Simulation summary

According to HSE06, tetragonal MgLaPd₂Zn (100) (I-4m2, #119) (thickness t = 4.0 Å) (remark: doubtful) has a density of states within about 0.2 eV of the Fermi level of 0.377 states/eV per atom.
At the LDA level, Hf2Zr4CN5 (Pmmm) shows a density of states within about 0.4 eV of the Fermi level of 0.311 states/eV per atom.
At the r²SCAN level, a Mn_Cu center in orthorhombic Pd₅Cu₂Sb (Fmmm, #69) (1 out of 8) shows a substitution energy of -0.67 eV.
According to LDA, Br substituting for Si (site 1 of 3) in BaSi2 (Pnma) (1 in 16) (remark: doubtful) has a net spin moment of the cell of 0.302 μB and a largest spin moment on one atom of 0.021 μB.
At the MS1 level, orthorhombic ordered Zr₀.₅Ti₁.₅N (010) (Amm2, #38) (thickness t = 10.4 Å) (remark: doubtful: it includes the strain energy of another functional's geometry) shows a surface energy of 2.23 J/m2.
At the r²SCAN level, orthorhombic Ca₂Cu₂Ga (100) (Immm, #71) (thickness t = 4.2 Å) shows a mean distance to the nearest neighbour of 2.609 Å, a distance between the film's outermost nuclei of 2.493 Å and a shortest distance between two atoms of 2.354 Å.
According to vdW-DF-cx, tetragonal LaAgF₄ (101) (P4/mmm, #123) (thickness t = 9.9 Å) has an ionization energy of 6.10 eV.
According to LDA, LuScTa2O8 (P2) (remark: doubtful: it includes the strain energy of another functional's geometry) has an energy of mixing from ScTaO4 and LuTaO4 in the P2/c structure of 15.05 meV/atom.
At the r²SCAN+D3(BJ) level, an atomically thin sheet of tetragonal Ta₂Se (P4/nmm, #129) (2-layer stack) shows a cleavage energy of 0.76 J/m2.
According to HSE06, tetragonal Li₂InSbSe₄ (100) (I-4m2, #119) (thickness t = 11.1 Å) (remark: doubtful: this k-mesh is coarse for a metal) has an ionization energy of 4.90 eV.
At the r²SCAN level, an Au_Ni center (11-fold site) in hexagonal Ni₆HfGe₄ (P-6m2, #187) (1 out of 18) shows a substitution energy of 1.23 eV.
According to r²SCAN, the (11-20) surface of RhNiCu2 (R-3m) (6.4 Å film) has a surface energy of 2.09 J/m2.
At the LAK level, cubic ordered Ba₀.₅Sr₀.₅Zr₀.₅Ti₀.₅O₃ (F-43m, #216) (remark: doubtful) shows a hole mass (harmonic mean over directions) of 1.290 m_e.
At the optB88-vdW level, a Pd_Pt center in rhombohedral Pt₂CuIn₄ (R-3m, #166) (1 out of 8) shows a density of states within about 0.4 eV of the Fermi level of 0.439 states/eV per atom.
At the CAM-B3LYP level, Ti substituting for Bi (site 2 of 2) in Ca2Bi2O7 (Imma) (1 in 8) (remark: doubtful) shows a computed widest gap near the Fermi level of 2.990 eV.
At the PBEsol level, a Li_Ti center in rock-salt titanium mononitride (Fm-3m, #225) (1 out of 16) shows a density of states within about 0.4 eV of the Fermi level of 0.386 states/eV per atom.
At the r²SCAN level, Al8N2P4SbAs (Fmm2) shows an energy of mixing from Al4NP2Sb and Al4NP2As in the Pmm2 structure of 5.684 meV/atom.
According to r²SCAN, the (111) surface of AuGa2 (Fm-3m) (7.0 Å film) has a work function of 4.25 eV.
At the r²SCAN+D3(BJ) level, a neutral Csᵢ center in monoclinic CsTiTe₂ (C2/c, #15) (32-atom simulation cell) shows a net spin moment of the cell of 9 μB and a largest spin moment on one atom of 1.148 μB.
According to HSE06, tetragonal BaPtIn₅ (P4/mmm, #123) has a density of states within about 0.4 eV of the Fermi level of 0.310 states/eV per atom.
According to PBEsol, WMoIrAg (Pmm2) has a bulk modulus of 257 GPa.
At the AM05 level, S substituting for O in La2BiO2 (I4/mmm) (1 in 10) (remark: doubtful: it includes the strain energy of another functional's geometry) shows a substitution energy of 4.25 eV.
According to HSE06, a Hf_Pu center in tetragonal PuRu₂Si₂ (I4/mmm, #139) (1 out of 5) has a density of states within about 0.4 eV of the Fermi level of 0.366 states/eV per atom, a spin polarisation near the Fermi level of -4.93 %, a net spin moment of the cell of 20.31 μB and a largest spin moment on one atom of 4.812 μB.
At the r²SCAN level, a neutral H interstitial in SrAg5Al7 (Cm) (26-atom cell) shows a largest shift of a host atom of 0.204 Å.